Computed values

Within r²SCAN, FeNi3 in I4/mmm is found to have a log moment slope with log volume of 0.54 and a hydrostatic bulk modulus of 209 GPa.
Ru4Ta5V in P4/mmm was studied in r²SCAN, where its log moment slope with log volume equals -1.47 and its hydrostatic bulk modulus equals 251 GPa.
NSn2Sr4 in I41/amd was studied in r²SCAN, where its log moment slope with log volume equals -0.17 and its hydrostatic bulk modulus equals 39.8 GPa.
Within r²SCAN, CuNi in R-3m is found to have a log moment slope with log volume of 1.36 and a hydrostatic bulk modulus of 186 GPa.
ScMnFe in Imma was studied in r²SCAN, where its log moment slope with log volume equals 1.31 and its hydrostatic bulk modulus equals 74.0 GPa.
Within r²SCAN, BaCaNiSr2 in P4/mmm is found to have a log moment slope with log volume of 0.85 and a hydrostatic bulk modulus of 18.8 GPa.
MnAlSi in P4/nmm was studied in r²SCAN, where its log moment slope with log volume equals 1.55 and its hydrostatic bulk modulus equals 134 GPa.
Within r²SCAN, ordered V3Ga0.5Al0.5 in Pm-3 is found to have a log moment slope with log volume of 3.12 and a hydrostatic bulk modulus of 131 GPa.
Within r²SCAN, Sc2Ni3Rh3 in Pmmm is found to have a log moment slope with log volume of 1.99 and a hydrostatic bulk modulus of 174 GPa.
Co3CrP4 in Pm was studied in r²SCAN, where its log moment slope with log volume equals 18.6 and its hydrostatic bulk modulus equals 165 GPa.
Al2FeRh4Zn in P4/mmm was studied in r²SCAN, where its log moment slope with log volume equals 0.32 and its hydrostatic bulk modulus equals 212 GPa.
Within r²SCAN, Pt2MnSi in Cmcm is found to have a log moment slope with log volume of 0.28 and a hydrostatic bulk modulus of 180 GPa.
Within r²SCAN, CNbTi in P3m1 is found to have a log moment slope with log volume of 1.36 and a hydrostatic bulk modulus of 185 GPa.
Within r²SCAN, Ti3VC2 in Imma is found to have a log moment slope with log volume of 9.95 and a hydrostatic bulk modulus of 198 GPa.
Co3RuS8 in R-3 was studied in r²SCAN, where its log moment slope with log volume equals 1.14 and its hydrostatic bulk modulus equals 127 GPa.
IrNi4Rh3 in C2/m was studied in r²SCAN, where its log moment slope with log volume equals 2.12 and its hydrostatic bulk modulus equals 230 GPa.
Within r²SCAN, Co2Ni6Pt in C2/m is found to have a log moment slope with log volume of 0.59 and a hydrostatic bulk modulus of 221 GPa.
Fe4Ni3O24P6 in P-1 was studied in r2SCAN+U, where its log moment slope with log volume equals 0.04 and its hydrostatic bulk modulus equals 115 GPa.
Within r²SCAN, Co2GaNi in Cmcm is found to have a log moment slope with log volume of 0.68 and a hydrostatic bulk modulus of 187 GPa.
Within r²SCAN, FeIr4Ga3 in P4/mmm is found to have a log moment slope with log volume of 0.71 and a hydrostatic bulk modulus of 249 GPa.
La2Ni3RhSi4 in P-4m2 was studied in r²SCAN, where its log moment slope with log volume equals 2.95 and its hydrostatic bulk modulus equals 133 GPa.
Ti3Mn4Si4 in Immm was studied in r²SCAN, where its log moment slope with log volume equals 1.82 and its hydrostatic bulk modulus equals 140 GPa.
FeMg6O8V in Cmmm was studied in r2SCAN+U, where its log moment slope with log volume equals 0.10 and its hydrostatic bulk modulus equals 171 GPa.
CuFe2O2(PO4)2 in P21/c was studied in r2SCAN+U, where its log moment slope with log volume equals 0.13 and its hydrostatic bulk modulus equals 86.3 GPa.